Q: What does DFT (PBEsol) give for lanthanum aluminum germanide in P-6m2?
A: The energy of formation is -0.73 eV/atom.

Task: estimate the DFT (PBEsol) result for Ag2TeF6 in P-31m (remark: doubtful: it relaxed to a cell whose proportions differ from the given one's by over 8%).
Answer: hole mass (harmonic mean over directions) 0.997 m_e, elastic constant C11 53.18 GPa, elastic constant C12 46.70 GPa, elastic constant C13 59.23 GPa and elastic constant C33 82.19 GPa

Q: What does MACE-MPA-0 (machine-learned potential) give for SnZn4S5 in Imm2?
A: The volume is 22.4 Å³/atom.

Q: What does rVV10 give for Hf2SnS3Se3 in P3m1 (-1.5% (0001) biaxial strain)?
A: The energy relative to the unstrained cell is 4.903 meV/atom and the mean in-plane stress, positive in tension is -2.176 GPa.

Q: What does r2SCAN meta-GGA give for the cesium sodium aluminum fluoride Cs2NaAlF6 in Fm-3m?
A: The mean electronic relative permittivity is 2.209, the long-wavelength refractive index (mean over directions) is 1.486 and the birefringence (extraordinary less ordinary index) is 0.000.

Task: estimate the WC result for La2Y2GePTe2 in P2/m.
Answer: density of states within about 0.4 eV of the Fermi level 0.303 states/eV per atom

Q: What does GW (G₀W₀@r2SCAN) give for In4GaBP6 in C222?
A: The calculated band gap is 1.36 eV.

Task: estimate the DFT (PBEsol) result for NbMoCuAl3 intermetallic in R3m (remark: without LO-TO splitting).
Answer: top optical phonon 562 cm-1

Task: estimate the r2SCAN meta-GGA result for CdHgS2 in C2 (+2.4% biaxial strain in the (010) plane, other dimensions held).
Answer: lowest optical phonon at the zone centre (negative if imaginary) 28.23 cm⁻¹

Q: What does DFT (PBEsol) give for VTi2SiC4 in P3m1?
A: The density of states within about 0.2 eV of the Fermi level is 0.351 states/eV per atom.

Task: estimate the r2SCAN meta-GGA result for AlNb2W3 intermetallic in P4/mmm (remark: without LO-TO splitting).
Answer: top optical phonon 344 cm-1

Task: estimate the HISS result for Mo2CuNi in Pmm2 (on the lattice of Mo2IrNi).
Answer: calculated band gap 0.00 eV